Computed values

* amorphous InGaZnO₄, O atom (of those within 4 Å) whose 1s level changes most at an O vacancy (charge +2): LAK with a full core hole on r2SCAN geometries (remark: such values missed their lab check; a learned potential made the glass; some sites include a lasting rearrangement of the glass) centre of gravity of the oxygen K-edge absorption spectrum in the range 528–548 eV (broadened by 1 eV, calibrated to the experimental ZnO peak), mean for the 5 sites with 2 In and 1 Ga nearest neighbours 538.27 eV, mean O K-edge centroid energy for O bonded to 3 In (3 sites, 528–548 eV window, 1 eV broadening, calibrated against the experimental ZnO peak) 538.18 eV
* amorphous In-Ga-Zn-O (In:Ga:Zn = 10:1:1), O atom (of those within 4 Å) whose 1s level changes most at an O vacancy (charge +2): r2SCAN with half a core hole (remark: such values missed their lab check; a learned potential made the glass; some sites aren't minima in HSE06; some sites include a lasting rearrangement of the glass) centroid of the O K-edge X-ray absorption spectrum between 528 and 548 eV, broadened by 1 eV, aligned to the experimental peak of ZnO and averaged over the 3 sites where O is coordinated by 2 In, 1 Ga and 1 Zn 538.49 eV, mean O K-edge centroid energy for O bonded to 3 In (6 sites, 528–548 eV window, 1 eV broadening, calibrated against the experimental ZnO peak) 538.44 eV, centre of gravity of the oxygen K-edge absorption spectrum in the range 528–548 eV (broadened by 1 eV, calibrated to the experimental ZnO peak), mean for the 8 sites with 3 In and 1 Zn nearest neighbours 538.12 eV, mean O K-edge centroid energy for O bonded to 4 In (10 sites, 528–548 eV window, 1 eV broadening, calibrated against the experimental ZnO peak) 538.15 eV, O K-edge XANES onset energy shift with respect to the same atom in the defect-free host, 33-site average -0.24 eV, O K-edge absorption onset shift relative to the same atom without the defect, minimum over 33 sites -1.08 eV
* amorphous In-Ga-Zn-O (In:Ga:Zn = 3:1:1), hydroxyl's O at interstitial H (charge +1): r2SCAN with half a core hole (remark: such values missed their lab check; a learned potential made the glass; some sites aren't minima in HSE06; some sites include a lasting rearrangement of the glass) spectral center of mass of the oxygen K-edge XAS within 528–548 eV, after 1 eV broadening and alignment to the measured ZnO peak, mean over 32 sites 539.96 eV, O K-edge XANES centroid energy (min. of 32 sites, range 528–548 eV, broadening 1 eV, calibrated to the expt. ZnO peak) 539.45 eV, centre of gravity of the oxygen K-edge X-ray absorption from 528 to 548 eV, with 1 eV broadening and the energy scale set by the measured ZnO peak, largest of 32 site values 540.58 eV, dispersion (1 s.d.) of oxygen K-edge X-ray absorption centroids across 32 sites 0.27 eV, centre of gravity of the oxygen K-edge absorption spectrum in the range 528–548 eV (broadened by 1 eV, calibrated to the experimental ZnO peak), mean for the 5 sites with 2 In and 1 Zn nearest neighbours 539.99 eV, mean O K-edge centroid energy for O bonded to 3 In (13 sites, 528–548 eV window, 1 eV broadening, calibrated against the experimental ZnO peak) 539.87 eV
* amorphous In-Ga-Zn-O (In:Ga:Zn = 2:1:3), random O atom, pristine structure: r2SCAN with half a core hole (remark: such values missed their lab check; a learned potential made the glass) spectral center of mass of the oxygen K-edge XAS within 528–548 eV, after 1 eV broadening and alignment to the measured ZnO peak, mean over 56 sites 538.70 eV, O K-edge XANES centroid energy (min. of 56 sites, range 528–548 eV, broadening 1 eV, calibrated to the expt. ZnO peak) 537.93 eV, centre of gravity of the oxygen K-edge X-ray absorption from 528 to 548 eV, with 1 eV broadening and the energy scale set by the measured ZnO peak, largest of 56 site values 539.42 eV, dispersion (1 s.d.) of oxygen K-edge X-ray absorption centroids across 56 sites 0.32 eV, centre of gravity of the oxygen K-edge absorption spectrum in the range 528–548 eV (broadened by 1 eV, calibrated to the experimental ZnO peak), mean for the 3 sites with 1 Ga and 2 Zn nearest neighbours 538.98 eV, centre of gravity of the oxygen K-edge absorption spectrum in the range 528–548 eV (broadened by 1 eV, calibrated to the experimental ZnO peak), mean for the 3 sites with 1 Ga and 3 Zn nearest neighbours 538.77 eV
* gallium zinc oxide (amorphous, 1 Ga per 1 Zn), hydroxyl's O at interstitial H (charge +1): r2SCAN with a full core hole (remark: such values missed their lab check; a learned potential made the glass; some sites include a lasting rearrangement of the glass) mean O K-edge centroid energy for O bonded to 2 Ga (6 sites, 528–548 eV window, 1 eV broadening, calibrated against the experimental ZnO peak) 539.71 eV, centre of gravity of the oxygen K-edge absorption spectrum in the range 528–548 eV (broadened by 1 eV, calibrated to the experimental ZnO peak), mean for the 12 sites with 1 Ga and 1 Zn nearest neighbours 539.51 eV, centre of gravity of the oxygen K-edge absorption spectrum in the range 528–548 eV (broadened by 1 eV, calibrated to the experimental ZnO peak), mean for the 9 sites with 1 Ga and 2 Zn nearest neighbours 539.54 eV, mean O K-edge centroid energy for O bonded to 3 Zn (5 sites, 528–548 eV window, 1 eV broadening, calibrated against the experimental ZnO peak) 539.23 eV, O K-edge XANES onset energy shift with respect to the same atom in the defect-free host, 32-site average 1.70 eV, O K-edge absorption onset shift relative to the same atom without the defect, minimum over 32 sites 0.69 eV